First-principles data

rev-vdW-DF2//r2SCAN+rVV10 gives the reaction BH3(g) → BH2* + H* (dissociative adsorption) at the two atoms of one dimer (bare Si and bare Si) on clean Si(001)-2×1 at an in-plane strain of +3.0% (2.51 nm² surface cell) (remark: r2SCAN+rVV10 missed its lab check on barriers) a forward reaction barrier from the adsorbed state of 0.06 eV, an apparent activation energy (TS relative to the separated reactants) of -1.96 eV and a reverse barrier of 0.03 eV. RPBE//r2SCAN+rVV10 predicts that the reaction O-H* + O-SiH(NMe2)2* → (O)2SiH(NMe2)* + HNMe2 (later ligand exchange; following O-H* + SiH(NMe2)3 → O-SiH(NMe2)2* + HNMe2; the grafted Si is bonded to one O of the surface) on non-crystalline SiO₂ with 4.1 surface OH per nm² (1.45 nm² surface cell) (remark: r2SCAN+rVV10 missed its lab check on barriers; one patch of a glass that a learned potential made) has an E_a of 0.48 eV and an activation energy of the reverse reaction starting from the adsorbed products of 0.79 eV. r2SCAN+rVV10 gives the reaction B2H6(g) → BH3* + BH3(g) (dissociative adsorption; one BH3 stays on the Si atom) at the two atoms of one dimer (bare Si and bare Ge) on otherwise H-covered Si(001) with a (2×1) reconstruction (2.36 nm² surface cell) (remark: this method missed its lab check on barriers; a lower path may exist; no saddle was found) a forward reaction barrier from the adsorbed state of 1.10 eV and a ΔE‡_overall, largest rise from any state to a subsequent one, desorption step included of 1.10 eV. ωB97M-V//r2SCAN+rVV10 predicts that the reaction N-H* + GaEt3 → N-GaEt2* + C2H6 (first ligand exchange) on β-Si₃N₄(0001) with mixed NH₂ (6.0 per nm²) and NH (6.0 per nm²) termination (1.50 nm² surface cell) (remark: r2SCAN+rVV10 missed its lab check on barriers) has a forward reaction barrier from the adsorbed state of 1.57 eV, an apparent activation energy (TS relative to the separated reactants) of 0.34 eV, an activation energy of the reverse reaction starting from the adsorbed products of 1.59 eV and a ΔE‡_overall, largest rise from any state to a subsequent one, desorption step included of 1.57 eV.